First-principles data

r²SCAN gives a Zn atom (bonded to 4 O; 3.91 Å from the defect) at an O vacancy (charge +2; the missing O was bonded to 1 In and 2 Ga; nearest metals Ga at 1.6 Å, Ga at 2.1 Å, In at 2.3 Å, In at 3.3 Å and Zn at 3.6 Å) in amorphous InGaZnO4 (cooled at 270 K/ps) (remark: not checked against measurements; a learned potential made the glass; includes a lasting rearrangement of the glass; without the cell's charged background, about 0.2 eV higher per unit of positive charge; with the core hole its sign may differ) an initial-state Zn 1s binding-energy shift (relative to its element's mean in the defect-free film) of -0.27 eV and an initial-state Zn 1s binding-energy shift (relative to the same atom without the defect) of -0.11 eV.